Calculated properties

Calculations on NbVSn2O8 (Immm, no. 71) with SevenNet-0 (machine-learned potential) (remark: doubtful: the cell and its end members may not have kept one structure) yield an energy of mixing from VSn3O8 and Nb3VO8 in the Immm structure of -43.17 meV/atom.